DFT results

Crystal & Case & Functional & Remark & Minimum bond distance r_min(Hf–O) [Å] & d_max(Hf–O) [Å] & r(Hf_surf–Cl_ads) [Å] \\
\hline
amorphous HfO2 with 6.7 OH per nm² & surface Hf atom (bonded to 6 O, and to Cl of the adsorbate; 3.1 Å below the adsorbate-free surface's top heavy atom) beside intact adsorbed SnCl4, coverage 0.84 per nm² & r2SCAN+rVV10 & one small patch, and a learned potential made the glass & 2.04 & 2.21 & 2.77 \\